Q: What does DD-PBE0 on HSE06 geometries give for an interstitial Na atom complexed with a substitutional Al impurity at the Si site in alpha-quartz SiO2 (charge -1, spin 1/2, about C1 symmetry, nucleus: Al with 4 O at 1.71 to 1.78 Å, part of the defect, 3.24 Å from the atom with the most spin) (remark: this charge is never the stable one)?
A: The ²⁷Al nuclear quadrupole coupling constant (NQCC) is 6.82 MHz and the spin density integrated over the atom's Voronoi cell is 0.001 electrons.

Task: estimate the PBEsol on HSE06 geometries result for a N self-interstitial complexed with a N self-interstitial in wurtzite AlN [P63mc] (charge +1, spin 1/2, about C1 symmetry, nucleus: Al with 4 N at 1.87 to 1.88 Å, 2.66 Å from the atom with the most spin).
Answer: ²⁷Al nuclear quadrupole coupling constant (NQCC) 4.95 MHz and spin density integrated over the atom's Voronoi cell 0.008 electrons

Q: What does DD-PBE0 on HSE06 geometries give for an Al vacancy complexed with a substitutional Ca impurity at the Al site in α-Al2O3 (charge -3, spin 1/2, about C1 symmetry, nucleus: Al with 6 O at 1.83 to 1.98 Å, 1.83 Å from the atom with the most spin)?
A: The ²⁷Al nuclear quadrupole coupling constant (NQCC) is -4.69 MHz and the spin density integrated over the atom's Voronoi cell is -0.008 electrons.

Q: What does PBEsol on HSE06 geometries give for substitutional S complexed with substitutional Al in diamond (C) (charge 0, spin 1/2, about Cs symmetry, nucleus: Al with 6 C at 1.74 to 2.33 Å and 1 S at 2.01 Å, part of the defect, 2.01 Å from the atom with the most spin)?
A: The ²⁷Al nuclear quadrupole coupling constant (NQCC) is 29.0 MHz and the spin density integrated over the atom's Voronoi cell is 0.006 electrons.